First-principles data

[PBEsol] trigonal YInAl₂O₆ [P-3m1, No. 164]: bulk modulus B_0 = 190 GPa
[PET-OMat-S (machine-learned potential)] tetragonal NbWMoSi₆ [I4mm, No. 107]: bulk modulus B_0 = 193 GPa
[PET-OMat-S (machine-learned potential)] tetragonal Pd₂Zn₃ [P4/mmm, No. 123]: bulk modulus B_0 = 114 GPa
[MACE-MPA-0 (machine-learned potential)] orthorhombic AuCuNiSn [Pmn2₁, No. 31]: bulk modulus B_0 = 121 GPa
[PBE+D3(BJ)] BiSbS3 [R3m]: bulk modulus B_0 = 38 GPa
[MACE-MPA-0 (machine-learned potential)] InGa2AlSb4 [P1], P1 order with 67% unlike pairs: bulk modulus B_0 = 47 GPa
[SevenNet-l3i5 (machine-learned potential)] trigonal Ga₂AlAsSb₂ [P3m1, No. 156]: bulk modulus B_0 = 42 GPa
[PET-OMat-S (machine-learned potential)] tetragonal BaSrAsCl [P4/mmm, No. 123]: bulk modulus B_0 = 32 GPa
[PBEsol] cubic potassium trifluorostannate(II) [Pm-3m, No. 221]: bulk modulus B_0 = 47 GPa
[PBE] orthorhombic HfTeO₄ [Cmmm, No. 65]: bulk modulus B_0 = 172 GPa
[PBEsol] cubic LaPdSn [F-43m, No. 216]: bulk modulus B_0 = 79 GPa
[EAM (force field)] PdCu7 [Pmm2]: bulk modulus B_0 = 134 GPa